Computed values

- the reaction CCHCCHCHCC* → CCHCHCCHC* + C* on Ru(0001): harmonic transition-state theory on r2SCAN+rVV10//rev-vdW-DF2 (remark: the same calculation in rev-vdW-DF2 missed its lab check on barriers) log10 k_f(200 °C) in s⁻¹ 1.1, log10 k_f(300 °C) in s⁻¹ 3.2, log10 k_f(400 °C) in s⁻¹ 4.6, log10(k_rev/s⁻¹) at 300 °C, per site at unit coverages -3.9
- the reaction Rh(acac)(cod)* → Rh(CH3C(O)CHC(CH2)O)(cod)* + H* on Rh(111) precovered with 1.3 acac per nm², 1.57 nm² cell, acac: acetylacetonate, cod: 1,5-cyclooctadiene: harmonic transition-state theory on optB88-vdW//rev-vdW-DF2 (remark: the same calculation in rev-vdW-DF2 missed its lab check on clean surfaces' barriers; may be too fast, as any rise to the separated fragments isn't counted) log10 k_f(200 °C) in s⁻¹ 7.6, log10 k_f(300 °C) in s⁻¹ 8.5, log10 k_f(400 °C) in s⁻¹ 9.2
- cyclo[CCH(O)CH2CH2CCHCH2CH2](ads) + O(ads) → cyclo[CCH(O)CH2CH2CCHCH2CH](ads) + OH(ads) on Ir(111): harmonic transition-state theory on RPBE//rev-vdW-DF2 log10(k_f/s⁻¹) at 200 °C, per site at unit coverages 3.6, log10(k_f/s⁻¹) at 300 °C, per site at unit coverages 5.3, log10(k_f/s⁻¹) at 400 °C, per site at unit coverages 6.5, log10(k_rev/s⁻¹) at 300 °C, per site at unit coverages 2.1
- Cl loss from adsorbed Mo(NH3)Cl4 to give Mo(NH3)Cl3* and Cl* on β-Mo2N(001) with Mo/N termination: harmonic transition-state theory on RPBE//rev-vdW-DF2 log10 k_f(200 °C) in s⁻¹ 7.5, log10 k_f(300 °C) in s⁻¹ 8.5, log10 k_f(400 °C) in s⁻¹ 9.1, log10(k_rev/s⁻¹) at 300 °C, per site at unit coverages 7.2
- MoO2Br2* → MoO2Br* + Br* on Mo(110) precovered with 5.3 H/nm², slab cell with a surface area of 1.12 nm²: harmonic transition-state theory on optB88-vdW//rev-vdW-DF2 (remark: the same calculation in rev-vdW-DF2 missed its lab check on clean surfaces' barriers; it may split as it lands; may be too fast, as any rise to the separated fragments isn't counted) log10 k_f(200 °C) in s⁻¹ 8.2, log10 k_f(300 °C) in s⁻¹ 8.9, log10 k_f(400 °C) in s⁻¹ 9.5
- the reaction H2O* + O* → 2 OH* on Al/Ir-terminated IrAl(110): harmonic transition-state theory on r2SCAN+rVV10//rev-vdW-DF2 (remark: the same calculation in rev-vdW-DF2 missed its lab check on barriers) log10(k_f/s⁻¹) at 200 °C, per site at unit coverages 9.1, log10(k_f/s⁻¹) at 300 °C, per site at unit coverages 9.5, log10(k_f/s⁻¹) at 400 °C, per site at unit coverages 9.8, log10(k_rev/s⁻¹) at 300 °C, per site at unit coverages 7.4
- loss of one H atom from adsorbed SiHBr2 to the surface, forming SiBr2* and H*, on Si-terminated TaSi2(10-12): harmonic transition-state theory on rev-vdW-DF2 (remark: this method missed its lab check on barriers) log10 k_f(200 °C) in s⁻¹ 11.9, log10 k_f(300 °C) in s⁻¹ 12.2, log10 k_f(400 °C) in s⁻¹ 12.4, log10(k_rev/s⁻¹) at 300 °C, per site at unit coverages 10.8
- the reaction TaH2* → TaH* + H* on N-terminated ε-TaN(10-11): harmonic transition-state theory on rev-vdW-DF2 (remark: this method missed its lab check on barriers; no saddle, as the path falls straight to the products) log10 k_f(200 °C) in s⁻¹ 8.4, log10 k_f(300 °C) in s⁻¹ 9.1, log10 k_f(400 °C) in s⁻¹ 9.6, log10(k_rev/s⁻¹) at 300 °C, per site at unit coverages 9.2
- reaction Ti(N(CH3)2)Cl2* → Ti(N(CH3)2)Cl* + Cl* on Al-terminated γ-TiAl(110): harmonic transition-state theory on r2SCAN+rVV10//rev-vdW-DF2 (remark: the same calculation in rev-vdW-DF2 missed its lab check on barriers; the energy of spin polarization is rev-vdW-DF2's; the slab's lower magnetic state isn't used) log10 k_f(200 °C) in s⁻¹ 7.0, log10 k_f(300 °C) in s⁻¹ 8.1, log10 k_f(400 °C) in s⁻¹ 8.9, log10(k_rev/s⁻¹) at 300 °C, per site at unit coverages 11.9
- dissociation of adsorbed CH3CH2CH2 into adsorbed CH3CH2CH and adsorbed H on the Si-terminated (021) surface of C49-TiSi2 (indexed with a < c < b): harmonic transition-state theory on RPBE//rev-vdW-DF2 log10 k_f(200 °C) in s⁻¹ 2.8, log10 k_f(300 °C) in s⁻¹ 4.5, log10 k_f(400 °C) in s⁻¹ 5.8, log10(k_rev/s⁻¹) at 300 °C, per site at unit coverages 8.7
- reaction HfCpN* → HfN* + (Cp)* on Hf/N-terminated HfN(100): harmonic transition-state theory on optB88-vdW//rev-vdW-DF2 (remark: the same calculation in rev-vdW-DF2 missed its lab check on barriers; the program warned about an electronic state; DFT didn't follow the whole path) log10 k_f(200 °C) in s⁻¹ 4.3, log10 k_f(300 °C) in s⁻¹ 5.8, log10 k_f(400 °C) in s⁻¹ 6.8, log10(k_rev/s⁻¹) at 300 °C, per site at unit coverages 9.0
- loss of one H atom from adsorbed CH3CH(CH3)NH to the surface, forming CH3CH(CH3)N* and H*, on Si-terminated NiSi2(111): harmonic transition-state theory on RPBE//rev-vdW-DF2 log10 k_f(200 °C) in s⁻¹ -6.1, log10 k_f(300 °C) in s⁻¹ -2.9, log10 k_f(400 °C) in s⁻¹ -0.6, log10(k_rev/s⁻¹) at 300 °C, per site at unit coverages 7.5
- the reaction SiCl2F* → SiCl2* + F* on Ni/Si-terminated NiSi(010) (axes b < a < c): harmonic transition-state theory on rev-vdW-DF2 (remark: this method missed its lab check on barriers) log10 k_f(200 °C) in s⁻¹ 8.0, log10 k_f(300 °C) in s⁻¹ 8.8, log10 k_f(400 °C) in s⁻¹ 9.4, log10(k_rev/s⁻¹) at 300 °C, per site at unit coverages 3.7
- step in which adsorbed CH3N(CH2)CH2O and adsorbed O react to give adsorbed CH3N(CH2)CHO and adsorbed OH on Cu(111): harmonic transition-state theory on optB88-vdW//rev-vdW-DF2 (remark: the same calculation in rev-vdW-DF2 missed its lab check on barriers) log10(k_f/s⁻¹) at 200 °C, per site at unit coverages 9.0, log10(k_f/s⁻¹) at 300 °C, per site at unit coverages 9.8, log10(k_f/s⁻¹) at 400 °C, per site at unit coverages 10.3, log10(k_rev/s⁻¹) at 300 °C, per site at unit coverages 2.1
- loss of one H atom from adsorbed CH3CC to the W(110) surface, leaving CH2CC* and H*: harmonic transition-state theory on r2SCAN+rVV10//rev-vdW-DF2 (remark: the same calculation in rev-vdW-DF2 missed its lab check on barriers) log10 k_f(200 °C) in s⁻¹ 6.4, log10 k_f(300 °C) in s⁻¹ 7.6, log10 k_f(400 °C) in s⁻¹ 8.3, log10(k_rev/s⁻¹) at 300 °C, per site at unit coverages 7.1
- CH3C(CH2)NCCH* → CH3C(CH)NCCH* + H* on Co/Si-terminated CoSi(100): harmonic transition-state theory on optB88-vdW//rev-vdW-DF2 (remark: the same calculation in rev-vdW-DF2 missed its lab check on barriers) log10 k_f(200 °C) in s⁻¹ 6.1, log10 k_f(300 °C) in s⁻¹ 7.4, log10 k_f(400 °C) in s⁻¹ 8.3, log10(k_rev/s⁻¹) at 300 °C, per site at unit coverages 8.0
- HI* + Cl* → HCl* + I* on Co(0001): harmonic transition-state theory on rev-vdW-DF2 (remark: this method missed its lab check on barriers) log10(k_f/s⁻¹) at 200 °C, per site at unit coverages 12.2, log10(k_f/s⁻¹) at 300 °C, per site at unit coverages 12.2, log10(k_f/s⁻¹) at 400 °C, per site at unit coverages 12.2, log10(k_rev/s⁻¹) at 300 °C, per site at unit coverages 8.9
- surface-mediated loss of the CH3N(CH3)CH2C(CH3)O ligand, Cu(CH3N(CH3)CH2C(CH3)O)* → Cu* + CH3N(CH3)CH2C(CH3)O*, on Al-terminated θ-CuAl2(001): harmonic transition-state theory on rev-vdW-DF2 (remark: this method missed its lab check on barriers; the saddle has no imaginary mode on a rigid slab) log10 k_f(200 °C) in s⁻¹ 8.9, log10 k_f(300 °C) in s⁻¹ 9.6, log10 k_f(400 °C) in s⁻¹ 10.0
- reaction Ti(HN(CH3)2)(N(CH3)2)N* → Ti(N(CH3)2)N* + HN(CH3)2* on N/Ti-terminated TiN(100): harmonic transition-state theory on optB88-vdW//rev-vdW-DF2 (remark: the same calculation in rev-vdW-DF2 missed its lab check on barriers) log10 k_f(200 °C) in s⁻¹ 2.0, log10 k_f(300 °C) in s⁻¹ 3.9, log10 k_f(400 °C) in s⁻¹ 5.2, log10(k_rev/s⁻¹) at 300 °C, per site at unit coverages 8.9
- the reaction SiH4* + Cl* → SiH3* + HCl* on Si-terminated Mo3Si(110): harmonic transition-state theory on rev-vdW-DF2 (remark: this method missed its lab check on barriers) log10(k_f/s⁻¹) at 200 °C, per site at unit coverages -0.2, log10(k_f/s⁻¹) at 300 °C, per site at unit coverages 2.2, log10(k_f/s⁻¹) at 400 °C, per site at unit coverages 3.9, log10(k_rev/s⁻¹) at 300 °C, per site at unit coverages 9.2
- Rh(CH2CHCH2)3* → Rh(CH2CHCH2)2(CH2CHCH)* + H* on Al/Rh-terminated RhAl(110): harmonic transition-state theory on optB88-vdW//rev-vdW-DF2 (remark: the same calculation in rev-vdW-DF2 missed its lab check on barriers; the barrier may be too low, as DFT didn't follow the whole path) log10 k_f(200 °C) in s⁻¹ 7.6, log10 k_f(300 °C) in s⁻¹ 8.5, log10 k_f(400 °C) in s⁻¹ 9.2, log10(k_rev/s⁻¹) at 300 °C, per site at unit coverages -4.0, log10 of the reaction probability per gas-surface collision at 300 °C -2.0
- cleavage of iodine from surface-bound SiIN(CH3)2, with SiN(CH3)2 and I both staying adsorbed, on tetragonal WSi2(112) terminated by silicon: harmonic transition-state theory on r2SCAN+rVV10//rev-vdW-DF2 (remark: the same calculation in rev-vdW-DF2 missed its lab check on barriers) log10 k_f(200 °C) in s⁻¹ 11.2, log10 k_f(300 °C) in s⁻¹ 11.4, log10 k_f(400 °C) in s⁻¹ 11.5, log10(k_rev/s⁻¹) at 300 °C, per site at unit coverages 9.7
- reaction Nb(CH3NCH2)(N(CH3)2)4* → Nb(N(CH3)2)4* + CH3NCH2* on Si-terminated NbSi2(10-12): harmonic transition-state theory on rev-vdW-DF2 (remark: this method missed its lab check on barriers; the barrier may be far too high, as the path may not begin at the reactant's lowest pose) log10 k_f(200 °C) in s⁻¹ 5.3, log10 k_f(300 °C) in s⁻¹ 6.7, log10 k_f(400 °C) in s⁻¹ 7.6, log10(k_rev/s⁻¹) at 300 °C, per site at unit coverages -4.4
- reaction Me-amd* → CH3CNCH3* + CH3N* on Si-terminated IrSi(011) (axes b < a < c), Me-amd: N,N'-dimethylacetamidinate: harmonic transition-state theory on r2SCAN+rVV10//rev-vdW-DF2 (remark: the same calculation in rev-vdW-DF2 missed its lab check on barriers) log10 k_f(200 °C) in s⁻¹ 5.0, log10 k_f(300 °C) in s⁻¹ 6.4, log10 k_f(400 °C) in s⁻¹ 7.3, log10(k_rev/s⁻¹) at 300 °C, per site at unit coverages 9.7